First-principles data

According to HSE06, the hydrogen-magnesium pair ($\mathrm{H_{i}}$–$\mathrm{Mg_{Ga}}$) in ZB gallium monoarsenide (spin magnetic moments of 1 and 0 μB in charge states -1 and -2, respectively, metastable in charge state -1) (remark: one charge is never the lowest (negative U); the pair isn't bound at some charges; depends on the cell's size) has a (-/2-) double acceptor level above the valence band of 0.31 eV and a (-/2-) double acceptor level below the conduction band of 1.04 eV. At the r²SCAN level, titanium diffusion by exchange with a vacancy in gold dialuminide [Fm$\bar{3}$m] (on the Al sublattice, in a pair with one Al vacancy) (remark: not checked against measurements; activation energies built on it missed their lab check) shows a 3D migration barrier of 1.17 eV and a highest saddle-point energy for solute jumps, relative to the most stable solute–vacancy pair of 1.00 eV. At the r2SCAN on HSE06 geometries level, O on N's site next to Y on Al's site in wurtzite AlN [P63mc] (charge 0, spin 1/2, about C1 symmetry, nucleus: Al with 4 N at 1.87 to 1.90 Å, 3.09 Å from the atom with the most spin) (remark: this charge is never the stable one) shows a ²⁷Al C$_{Q}$ of 1.92 MHz and a net spin within the atom's Voronoi cell of 0.011 electrons. At the HISS level, oxygen vacancy near the SiO$_{2}$/Si(001) interface (0.0 Å into the Si from interface 1, total charge 0, reaction: Si-Si + NH3 → Si-NH2 + H-Si) (remark: one path at one site in one model; the bonds that change differ from those named; may include a change elsewhere in the stack; more than one step, with one saddle converged; not checked against measurements) shows a forward reaction barrier of 2.03 eV and an E$_{TS}$ − E$_{FS}$ of 1.51 eV.